Simulation summary

r2SCAN predicts that SrCaLaSbO6 [Pc] (at a temperature of 600 K) has a κ_lat (a axis) of 1.9 W/m·K, a κ_L along b of 1.7 W/m·K and a lattice thermal conductivity κ_l in the c direction of 1.9 W/m·K. r2SCAN gives NaYMgWO6 [P21] a lattice vibrational free energy at 50 K of 67 meV/atom, a lattice vibrational free energy at 100 K of 66 meV/atom, a lattice vibrational free energy at 200 K of 57 meV/atom, a lattice vibrational free energy at 298 K of 41 meV/atom, a lattice vibrational free energy at 600 K of -43 meV/atom and a lattice vibrational free energy at 1000 K of -211 meV/atom. r2SCAN gives W3Mo [Immm] a high-energy cut-off of the phonon spectrum of 33 meV. r2SCAN+SOC predicts that hole-type charge carriers in Ca3MoO6 [R-3] (remark: The holes are so heavy that they may hop rather than move in bands, which the calculation assumes) has a (S²σ/τ)_max at room temperature of 16 ×10¹⁰ W/(m K² s), a (S²σ/τ)_max at T = 600 K of 21 ×10¹⁰ W/(m K² s) and a (S²σ/τ)_max at T = 900 K of 21 ×10¹⁰ W/(m K² s).